DFT results

Within transition-state theory on r2SCAN+rVV10, MoO2Cl2 adsorbed on bare (010) surface plane of NiSi (Pnma indexing, shortest cell edge along b) (simulation cell cross-section 1.13 nm²) (remark: not checked against measurements; a structure isn't fully relaxed; includes a rearrangement of the surface; the adsorbed molecule has a nearly broken bond; the slab has a lower form) is found to have a k_B T² d ln k_des/dT for molecular desorption at 250 °C of 3.88 eV, a log10 of the attempt frequency for molecular desorption in s⁻¹ at 250 °C of 17.8, a log10 of the rate coefficient for molecular desorption in s⁻¹ at 150 °C of -28.5, a log10 of the rate coefficient for molecular desorption in s⁻¹ at 250 °C of -19.6, a log10 of the rate coefficient for molecular desorption in s⁻¹ at 350 °C of -13.6 and a log10 of the rate coefficient for molecular desorption in s⁻¹ at 450 °C of -9.3.

HfCl4 adsorbed on a full inhibitor layer of pivalic acid (bound by tBuCOOH + OH* → C5H9O2* + H2O; 3.3 per nm²), less one molecule per cell, on amorphous HfO₂ film surface with an areal OH density of 6.7/nm² (simulation cell cross-section 1.19 nm²) was studied in transition-state theory on optB88-vdW//r2SCAN+rVV10 (remark: not checked against measurements; one patch of a glass that a learned potential made; with estimated vibrations), where its k_B T² d ln k_des/dT for molecular desorption at 250 °C equals 1.94 eV, its log10 of the rate coefficient for molecular desorption in s⁻¹ at 150 °C equals -4.9, its log10 of the rate coefficient for molecular desorption in s⁻¹ at 250 °C equals -0.5 and its log10 of the rate coefficient for molecular desorption in s⁻¹ at 350 °C equals 2.5.

Bis(1-dimethylamino-2-propoxo)nickel adsorbed on amorphous Si3N4 with 4.3 NH2 and 4.3 NH per nm² (2.33 nm² cell) was studied in transition-state theory on optB88-vdW//r2SCAN+rVV10 (remark: not checked against measurements; a lower, reacted state exists; one patch of a glass that a learned potential made; the slab has a lower form), where its k_B T² d ln k_des/dT for molecular desorption at 250 °C equals 1.28 eV, its log10 of the rate coefficient for molecular desorption in s⁻¹ at 150 °C equals 3.5, its log10 of the rate coefficient for molecular desorption in s⁻¹ at 250 °C equals 6.4, its log10 of the rate coefficient for molecular desorption in s⁻¹ at 350 °C equals 8.4 and its log10 of the rate coefficient for molecular desorption in s⁻¹ at 450 °C equals 9.8.

Tetrakis(tert-butoxo)hafnium adsorbed on clean TiN(100) (simulation cell cross-section 1.78 nm²) was studied in transition-state theory on optB88-vdW//r2SCAN+rVV10 (remark: not checked against measurements), where its k_B T² d ln k_des/dT for molecular desorption at 250 °C equals 3.40 eV, its log10 of the rate coefficient for molecular desorption in s⁻¹ at 150 °C equals -15.3, its log10 of the rate coefficient for molecular desorption in s⁻¹ at 250 °C equals -7.5, its log10 of the rate coefficient for molecular desorption in s⁻¹ at 350 °C equals -2.2 and its log10 of the rate coefficient for molecular desorption in s⁻¹ at 450 °C equals 1.5.

Bis(ethylcyclopentadienyl)ruthenium adsorbed on a full inhibitor layer of phenol (bound by phenol + OH* → C6H5O* + H2O; 4.1 per nm²) on amorphous SiO2 with 4.1 OH per nm² (1.45 nm² cell) was studied in transition-state theory on ωB97M-V//r2SCAN+rVV10 (remark: not checked against measurements; one patch of a glass that a learned potential made; the slab has a lower form; with estimated vibrations), where its k_B T² d ln k_des/dT for molecular desorption at 250 °C equals 0.96 eV, its log10 of the rate coefficient for molecular desorption in s⁻¹ at 150 °C equals 6.8, its log10 of the rate coefficient for molecular desorption in s⁻¹ at 250 °C equals 9.0 and its log10 of the rate coefficient for molecular desorption in s⁻¹ at 350 °C equals 10.4.

Within transition-state theory on rev-vdW-DF2//r2SCAN+rVV10, MoCl5 adsorbed on a full inhibitor layer of aniline (bound by aniline + OH* → C6H6N* + H2O; 3.8 per nm²), less one molecule per cell, on Ru(0001) surface covered by disordered RuO₂ with 3.8 OH/nm² (Ru native-oxide model) (simulation cell cross-section 1.57 nm²) (remark: not checked against measurements; its electronic state is in doubt; one patch of a glass that a learned potential made; with estimated vibrations) is found to have a k_B T² d ln k_des/dT for molecular desorption at 400 °C of 1.05 eV, a log10 of the rate coefficient for molecular desorption in s⁻¹ at 250 °C of 8.9, a log10 of the rate coefficient for molecular desorption in s⁻¹ at 400 °C of 11.1 and a log10 of the rate coefficient for molecular desorption in s⁻¹ at 550 °C of 12.6.

HfCl4 adsorbed on Cu(100) with a c(2×2) Cl overlayer at half-monolayer coverage in fourfold hollows (simulation cell cross-section 1.01 nm²) was studied in transition-state theory on optB88-vdW//r2SCAN+rVV10 (remark: not checked against measurements), where its k_B T² d ln k_des/dT for molecular desorption at 250 °C equals 0.42 eV, its log10 of the rate coefficient for molecular desorption in s⁻¹ at 150 °C equals 11.1, its log10 of the rate coefficient for molecular desorption in s⁻¹ at 250 °C equals 12.1, its log10 of the rate coefficient for molecular desorption in s⁻¹ at 350 °C equals 12.7 and its log10 of the rate coefficient for molecular desorption in s⁻¹ at 450 °C equals 13.1.

MoO2Cl2 adsorbed on a full inhibitor layer of (dimethylamino)trimethylsilane (bound by SiMe3(NMe2) → SiC5H14N* + ½ H2; 1.9 per nm²), less one molecule per cell, on bare Ir(111) (1.59 nm² cell) was studied in transition-state theory on rev-vdW-DF2//r2SCAN+rVV10 (remark: not checked against measurements; with estimated vibrations), where its k_B T² d ln k_des/dT for molecular desorption at 400 °C equals 1.97 eV, its log10 of the rate coefficient for molecular desorption in s⁻¹ at 250 °C equals -1.0, its log10 of the rate coefficient for molecular desorption in s⁻¹ at 400 °C equals 3.2 and its log10 of the rate coefficient for molecular desorption in s⁻¹ at 550 °C equals 5.9.

MoO2Cl2 adsorbed on a full inhibitor layer of (dimethylamino)trimethylsilane (bound by SiMe3(NMe2) → SiC3H9* + C2H6N*; 1.1 per nm²), less one molecule per cell, on (110)-oriented Mo with a (2×1) superstructure of O in threefold hollows (one O per two surface Mo atoms) (simulation cell cross-section 1.82 nm²) was studied in transition-state theory on rev-vdW-DF2//r2SCAN+rVV10 (remark: not checked against measurements; with estimated vibrations), where its k_B T² d ln k_des/dT for molecular desorption at 400 °C equals 2.16 eV, its log10 of the rate coefficient for molecular desorption in s⁻¹ at 250 °C equals -3.0, its log10 of the rate coefficient for molecular desorption in s⁻¹ at 400 °C equals 1.7 and its log10 of the rate coefficient for molecular desorption in s⁻¹ at 550 °C equals 4.6.

H2O adsorbed on a full inhibitor layer of N,N-dimethylaniline (bound by PhNMe2 → C8H10N* + ½ H2; 2.0 per nm²) on clean W(110) surface (simulation cell cross-section 1.48 nm²) was studied in transition-state theory on optB88-vdW//r2SCAN+rVV10 (remark: r2SCAN+rVV10 missed its lab check on layers' densities and losses), where its k_B T² d ln k_des/dT for molecular desorption at 250 °C equals 0.19 eV, its log10 of the rate coefficient for molecular desorption in s⁻¹ at 150 °C equals 11.5, its log10 of the rate coefficient for molecular desorption in s⁻¹ at 250 °C equals 12.0, its log10 of the rate coefficient for molecular desorption in s⁻¹ at 350 °C equals 12.2 and its log10 of the rate coefficient for molecular desorption in s⁻¹ at 450 °C equals 12.4.

MoO2Br2 adsorbed on bare cubic TaN(100), distorted (1.54 nm² cell) was studied in transition-state theory on optB88-vdW//r2SCAN+rVV10 (remark: not checked against measurements; its electronic state is in doubt; the ideal slab's distortion is peculiar to this cell), where its k_B T² d ln k_des/dT for molecular desorption at 250 °C equals 5.87 eV, its log10 of the rate coefficient for molecular desorption in s⁻¹ at 150 °C equals -50.5, its log10 of the rate coefficient for molecular desorption in s⁻¹ at 250 °C equals -37.1, its log10 of the rate coefficient for molecular desorption in s⁻¹ at 350 °C equals -28.0 and its log10 of the rate coefficient for molecular desorption in s⁻¹ at 450 °C equals -21.5.

MoCl5 adsorbed on a full inhibitor layer of ethanol (bound by EtOH → C2H5O* + H*; 5.1 per nm²) on bare TiSi₂(001) in the C54 phase (simulation cell cross-section 1.57 nm²) was studied in transition-state theory on rev-vdW-DF2//r2SCAN+rVV10 (remark: not checked against measurements; the adsorbed precursor is ionized, so this holds only at about one per cell; the slab has a lower form; with estimated vibrations), where its k_B T² d ln k_des/dT for molecular desorption at 400 °C equals 1.10 eV, its log10 of the rate coefficient for molecular desorption in s⁻¹ at 250 °C equals 6.2, its log10 of the rate coefficient for molecular desorption in s⁻¹ at 400 °C equals 8.6 and its log10 of the rate coefficient for molecular desorption in s⁻¹ at 550 °C equals 10.1.

MoCl5 adsorbed on a full inhibitor layer of bis(dimethylamino)dimethylsilane (bound by SiMe2(NMe2)2 + H* → SiC4H12N* + C2H7N; 2.0 per nm²) on OH-terminated a-MoO₃ (4.1 OH/nm²) as a model for molybdenum native oxide (simulation cell cross-section 1.46 nm²) was studied in transition-state theory on optB88-vdW//r2SCAN+rVV10 (remark: not checked against measurements; a structure isn't fully relaxed; one patch of a glass that a learned potential made; with estimated vibrations), where its k_B T² d ln k_des/dT for molecular desorption at 400 °C equals 0.84 eV, its log10 of the rate coefficient for molecular desorption in s⁻¹ at 250 °C equals 10.2, its log10 of the rate coefficient for molecular desorption in s⁻¹ at 400 °C equals 12.0 and its log10 of the rate coefficient for molecular desorption in s⁻¹ at 550 °C equals 13.2.

Within transition-state theory on optB88-vdW//r2SCAN+rVV10, tricarbonyl(trimethylenemethane)ruthenium adsorbed on a full inhibitor layer of aniline (bound by aniline + OH* → C6H6N* + H2O; 3.3 per nm²) on hydroxyl-covered hexagonal La₂O₃(0001) (OH coverage 10.0 nm⁻²) (simulation cell cross-section 1.20 nm²) (remark: not checked against measurements; the slab has a lower form; the surface has many forms, and lower ones may exist; with estimated vibrations) is found to have a k_B T² d ln k_des/dT for molecular desorption at 250 °C of 0.81 eV, a log10 of the rate coefficient for molecular desorption in s⁻¹ at 150 °C of 7.9, a log10 of the rate coefficient for molecular desorption in s⁻¹ at 250 °C of 9.8 and a log10 of the rate coefficient for molecular desorption in s⁻¹ at 350 °C of 11.0.

H2O adsorbed on a full inhibitor layer of isopropanol (bound by iPrOH → C3H7O* + ½ H2; 3.8 per nm²) on clean Ru(0001) surface (simulation cell cross-section 1.57 nm²) was studied in transition-state theory on r2SCAN+rVV10 (remark: this method missed its lab check on layers' densities and losses; includes a rearrangement of the surface), where its k_B T² d ln k_des/dT for molecular desorption at 250 °C equals 0.56 eV, its log10 of the attempt frequency for molecular desorption in s⁻¹ at 250 °C equals 16.9, its log10 of the rate coefficient for molecular desorption in s⁻¹ at 150 °C equals 10.2, its log10 of the rate coefficient for molecular desorption in s⁻¹ at 250 °C equals 11.5, its log10 of the rate coefficient for molecular desorption in s⁻¹ at 350 °C equals 12.3 and its log10 of the rate coefficient for molecular desorption in s⁻¹ at 450 °C equals 12.9.

Within transition-state theory on HSE06-D3(BJ)//r2SCAN+rVV10, H2O adsorbed on a full inhibitor layer of (dimethylamino)trimethylsilane (bound by SiMe3(NMe2) + H* → SiC3H9* + C2H7N; 2.8 per nm²) on wurtzite CoO(0001) with 5.7 bridging OH per nm² (a model of native cobalt oxide) (simulation cell cross-section 1.40 nm²) (remark: r2SCAN+rVV10 missed its lab check on layers' densities and losses; includes a rearrangement of the surface) is found to have a k_B T² d ln k_des/dT for molecular desorption at 250 °C of 0.44 eV, a log10 of the rate coefficient for molecular desorption in s⁻¹ at 150 °C of 11.8 and a log10 of the rate coefficient for molecular desorption in s⁻¹ at 250 °C of 12.8.

Dicarbonyl(methylcyclopentadienyl)(nitrosyl)molybdenum adsorbed on amorphous Ta₂O₅ film surface with an areal OH density of 4.7/nm² (simulation cell cross-section 1.27 nm²) was studied in transition-state theory on HSE06-D3(BJ)//r2SCAN+rVV10 (remark: not checked against measurements; one patch of a glass that a learned potential made; the slab has a lower form), where its k_B T² d ln k_des/dT for molecular desorption at 250 °C equals 1.43 eV, its log10 of the rate coefficient for molecular desorption in s⁻¹ at 150 °C equals 1.9, its log10 of the rate coefficient for molecular desorption in s⁻¹ at 250 °C equals 5.2, its log10 of the rate coefficient for molecular desorption in s⁻¹ at 350 °C equals 7.4 and its log10 of the rate coefficient for molecular desorption in s⁻¹ at 450 °C equals 9.0.

Within transition-state theory on rev-vdW-DF2//r2SCAN+rVV10, bis(acetylacetonato)dioxomolybdenum adsorbed on a full inhibitor layer of (dimethylamino)trimethylsilane (bound by SiMe3(NMe2) + H* → SiC3H9* + C2H7N; 2.7 per nm²), less one molecule per cell, on amorphous Al₂O₃ film surface with an areal OH density of 7.2/nm² (simulation cell cross-section 1.11 nm²) (remark: not checked against measurements; crowded by its periodic images; one patch of a glass that a learned potential made; the slab has a lower form; with estimated vibrations) is found to have a k_B T² d ln k_des/dT for molecular desorption at 250 °C of 1.28 eV, a log10 of the rate coefficient for molecular desorption in s⁻¹ at 150 °C of 5.5, a log10 of the rate coefficient for molecular desorption in s⁻¹ at 250 °C of 8.5 and a log10 of the rate coefficient for molecular desorption in s⁻¹ at 350 °C of 10.4.

Within transition-state theory on r2SCAN+rVV10, MoO2Cl2 adsorbed on hydroxylated rutile-type SnO₂(110) with 4.7 μ1-OH and 4.7 μ2-OH per nm² (simulation cell cross-section 1.29 nm²) (remark: not checked against measurements; sensitive to the slab's thickness) is found to have a k_B T² d ln k_des/dT for molecular desorption at 250 °C of 0.94 eV, a log10 of the attempt frequency for molecular desorption in s⁻¹ at 250 °C of 17.7, a log10 of the rate coefficient for molecular desorption in s⁻¹ at 150 °C of 6.4, a log10 of the rate coefficient for molecular desorption in s⁻¹ at 250 °C of 8.6, a log10 of the rate coefficient for molecular desorption in s⁻¹ at 350 °C of 10.0 and a log10 of the rate coefficient for molecular desorption in s⁻¹ at 450 °C of 11.0.

Tetrakis(ethylmethylamido)hafnium adsorbed on Si(110):H with one Si–H bond per top-layer atom (simulation cell cross-section 1.25 nm²) was studied in transition-state theory on optB88-vdW//r2SCAN+rVV10 (remark: not checked against measurements; crowded by its periodic images), where its k_B T² d ln k_des/dT for molecular desorption at 250 °C equals 0.94 eV, its log10 of the rate coefficient for molecular desorption in s⁻¹ at 150 °C equals 7.7, its log10 of the rate coefficient for molecular desorption in s⁻¹ at 250 °C equals 9.9, its log10 of the rate coefficient for molecular desorption in s⁻¹ at 350 °C equals 11.3 and its log10 of the rate coefficient for molecular desorption in s⁻¹ at 450 °C equals 12.3.

Within transition-state theory on rev-vdW-DF2//r2SCAN+rVV10, tetraisopropoxohafnium adsorbed on clean Co(0001) surface (simulation cell cross-section 1.47 nm²) (remark: this method missed its lab check on desorption) is found to have a k_B T² d ln k_des/dT for molecular desorption at 250 °C of 1.92 eV, a log10 of the rate coefficient for molecular desorption in s⁻¹ at 150 °C of -1.1, a log10 of the rate coefficient for molecular desorption in s⁻¹ at 250 °C of 3.3, a log10 of the rate coefficient for molecular desorption in s⁻¹ at 350 °C of 6.2 and a log10 of the rate coefficient for molecular desorption in s⁻¹ at 450 °C of 8.3.